HSE06 on r2SCAN geometries gives a Zn atom (bonded to 4 O; 3.72 Å from the defect) at an O vacancy holding one H (charge -1; as H on metal; the missing O was bonded to 1 Ga and 3 Zn; nearest metals Zn at 2.0 Å, Ga at 2.2 Å, Zn at 2.5 Å, Zn at 2.5 Å and Zn at 2.7 Å) in InGaZnO₄ (amorphous, low density, 5.53 g/cm³) (remark: such values missed their lab check; a learned potential made the glass; it may ionize in a larger cell; metals trap two of the electrons, and in HSE06 such forms are almost never as stable as charge +1) a C_Q(⁶⁷Zn) of 25.5 MHz.